Computed values

Formula  Symmetry  System  Functional  Calculated band gap [eV]
AuRhMg2  Fm-3m, no. 225  (110) face, 8.9 Å film  DFT (PBEsol)  0.00
HgCd5Te6  P31m, no. 157  -  revTPSS  0.64